Calculated properties

Task: estimate the rev-vdW-DF2 result for Nb-site Sr in 2H-niobium disulfide (1 of 8 replaced) (remark: doubtful: it includes the strain energy of another functional's geometry).
Answer: substitution energy E_sub 2.76 eV

Task: estimate the r²SCAN+rVV10 result for Rh-site Ir (site 1 of 2) in triclinic RhSi3As2 (P1) (1 of 6 replaced).
Answer: substitution energy E_sub -0.03 eV

Task: estimate the PET-OMAD-S (machine-learned potential) result for Hg-site Al (site 2 of 2) in trigonal magnesium mercury zinc telluride MgHg2Zn3Te6 (P3m1) (1 of 8 replaced).
Answer: substitution energy E_sub -0.55 eV

Q: What does DFT-LDA give for Ga-site Cd (9-fold site) in hexagonal intermetallic CaAg6Ga4 (P-6m2) (1 of 12 replaced) (remark: doubtful: it includes the strain energy of another functional's geometry)?
A: The substitution energy E_sub is 0.49 eV.

Q: What does PET-OMat-S (machine-learned potential) give for Si-site Ga (site 2 of 3) in orthorhombic calcium iridium platinum silicide Ca2Ir3PtSi4 (C222) (1 of 12 replaced)?
A: The substitution energy E_sub is 0.51 eV.

Task: estimate the PET-OMat-S (machine-learned potential) result for V substituting for Cr (site 1 of 2) in Cr3C2 (Cmcm) (1 in 18).
Answer: substitution energy E_sub -0.47 eV

Task: estimate the PET-OMat-S (machine-learned potential) result for Se substituting for Al in chalcopyrite CuAlS2 (I-42d) (1 in 8).
Answer: substitution energy E_sub 4.33 eV

Task: estimate the DFT (PBEsol) result for La-site Zr (8-fold site) in orthorhombic LaTaN2O (Pmc2_1) (1 of 8 replaced).
Answer: substitution energy E_sub 1.21 eV

Q: What does r²SCAN+rVV10 give for Pd-site Mn (site 2 of 3) in orthorhombic intermetallic Pd3Au2Cu3 (Pmmm) (1 of 12 replaced)?
A: The substitution energy E_sub is -0.36 eV.

Task: estimate the BEEF-vdW result for I-site Se in monoclinic MgH4O2I2 (C2/m) (1 of 6 replaced) (remark: doubtful: it includes the strain energy of another functional's geometry).
Answer: substitution energy E_sub 2.01 eV

Task: estimate the WC result for Sb substituting for Sn in In2SnS (I-42d) (1 in 8) (remark: doubtful: it includes the strain energy of another functional's geometry).
Answer: substitution energy E_sub 0.09 eV

Task: estimate the DFT (PBEsol) result for Nb-site Ta in trigonal NbWSi3C5 (P3m1) (1 of 4 replaced).
Answer: substitution energy E_sub -0.08 eV

Task: estimate the DFT (PBEsol) result for Mn substituting for Sn (next to 1 Ge and 3 Sn) in Sn5Ge7 (P3) (1 in 15).
Answer: substitution energy E_sub 1.70 eV

Task: estimate the BEEF-vdW result for Al-site Nb (next to 8 Al and 4 Ti) in HfGa2-type TiAl2 (1 of 16 replaced) (remark: doubtful: it includes the strain energy of another functional's geometry).
Answer: substitution energy E_sub 0.74 eV

Task: estimate the HSE06 hybrid DFT result for Ir-site Pd (site 1 of 2) in orthorhombic yttrium iridium rhodium boride Y2Ir4RhB4 (Fmmm) (1 of 12 replaced).
Answer: substitution energy E_sub 1.02 eV

Q: What does r2SCAN meta-GGA give for La-site Ca in monoclinic LaSbP2 (Cm) (1 of 9 replaced)?
A: The substitution energy E_sub is 1.51 eV.

Task: estimate the r2SCAN meta-GGA result for Ti-site Zr (next to 8 Mn) in tetragonal intermetallic Ti4Mn3Fe (P4/mmm) (1 of 16 replaced) (remark: doubtful).
Answer: substitution energy E_sub 0.76 eV

Q: What does GAM give for In-site Sn (next to 4 As) in monoclinic In4AlN2As3 (Cm) (1 of 12 replaced)?
A: The substitution energy E_sub is -0.15 eV.

Task: estimate the HSE06 hybrid DFT result for Zn-site Pt in chalcopyrite zinc silicon arsenide (I-42d) (1 of 10 replaced).
Answer: substitution energy E_sub 1.01 eV

Task: estimate the optB88-vdW result for As-site Ge in trigonal InB2P2As (P3m1) (1 of 4 replaced) (remark: doubtful: it includes the strain energy of another functional's geometry).
Answer: substitution energy E_sub -0.07 eV

Task: estimate the PET-MAD-S 1.6 (machine-learned potential) result for Cd substituting for Ag in Ag4Zn (C2/m) (1 in 24).
Answer: substitution energy E_sub -0.04 eV

Q: What does SevenNet-l3i5 (machine-learned potential) give for O-site P in infinite-layer CaCuO2 (1 of 16 replaced)?
A: The substitution energy E_sub is 4.66 eV.

Task: estimate the DFT-LDA result for Ga substituting for Al in ScCu4Al (F-43m) (1 in 4) (remark: doubtful: it includes the strain energy of another functional's geometry).
Answer: substitution energy E_sub 0.12 eV

Q: What does DFT (PBEsol) give for Al-site Ge in tetragonal cobalt aluminum sulfide CoAl2S4 (I4_1/amd) (1 of 8 replaced) (remark: not the ground state)?
A: The substitution energy E_sub is 1.90 eV.